Hg2SeTe (C2/m, #12), on the lattice of Pb2SeTe / LDA / density of states within about 0.2 eV of the Fermi level 0.320 states/eV per atom
WTa3N4 (P-3m1, #164) / LDA / density of states within about 0.2 eV of the Fermi level 0.238 states/eV per atom
Sc2Ni2SnS (R3m), -2% biaxial strain in the (0001) plane / PBEsol (remark: doubtful) / density of states within about 0.2 eV of the Fermi level 0.154 states/eV per atom
WMoP2As2 (Cm, #8), +2% uniaxial strain along [001], other dimensions held / TPSS / density of states within about 0.2 eV of the Fermi level 0.189 states/eV per atom
zincblende GaBi / MS2 / density of states within about 0.2 eV of the Fermi level 0.099 states/eV per atom
Cd6Sb3As (R-3m, #166) / PBEsol / density of states within about 0.2 eV of the Fermi level 0.322 states/eV per atom
γ-TiAl / TPSS / density of states within about 0.2 eV of the Fermi level 0.876 states/eV per atom / mean Fermi velocity 3.775 10⁵ m/s
LaFeO3 (Pm-3m, #221) / PBEsol / density of states within about 0.2 eV of the Fermi level 0.460 states/eV per atom / spin polarisation near the Fermi level -60.96 % / largest spin moment on one atom 2.311 μB; vs experimental value: LaFeO3 (Pnma): ordered moment 4.6 μB (for Fe)